First-principles data

- monoclinic HfO2(-111) after fluorination to a coverage of 18.3 F/nm², one impact of a neutral 25 eV Kr atom, impinging along the normal, aimed 0.1 Å from the highest Hf, with the line 0.54 Å from an F atom 1.8 Å over the top and 0.10 Å from an Hf atom in the top level, surface at 0 K, depths below the host's highest atom (above it negative): r2SCAN molecular dynamics (remark: one trajectory, not a mean) Ek(slab) after 1.3 fs 0.00 eV, Ek(slab) after 9.8 fs 0.00 eV, Ek(slab) after 18.4 fs 0.10 eV, Ek(slab) after 29.1 fs 3.72 eV, Ek(slab) after 41.1 fs 10.49 eV, Ek(slab) after 56.6 fs 11.79 eV
- elementary step NH3* ⟶ NH2* + H* on a Rh(111) surface precovered with hexafluoroacetylacetonate at 1.3 nm⁻², 1.57 nm² cell, hfac: hexafluoroacetylacetonate: rev-vdW-DF2 (remark: this method missed its lab check on clean surfaces' barriers; any barrier to entering the layer is left out) TS energy vs. gas-phase reactant 0.08 eV
- anatase (titanium dioxide), Mn_Ti, total magnetic moment 3 μB for q = 0 and 4 μB for q = -1: r²SCAN (remark: the host also self-traps holes; such barriers missed their lab check, and real ones can be far lower) classical hole trapping barrier from configuration-coordinate potential energy curves, defect charge -1 before capture 0.46 eV
- N-adatom-decorated AlN(0001)-(2×2) covered with H apart from the reacting site, reaction OH* + H* → H2O(g) (recombinative desorption) at an adatom and the nearest rest atom (N-H and Al-OH), slab model with a 1.00 nm² lateral cell: r2SCAN+rVV10 (remark: not checked against measurements; other bonds change too) overall reaction energy, products separated 4.33 eV, E_rxn, adsorbed final state, no desorption 1.67 eV, E_des of the gaseous product 2.66 eV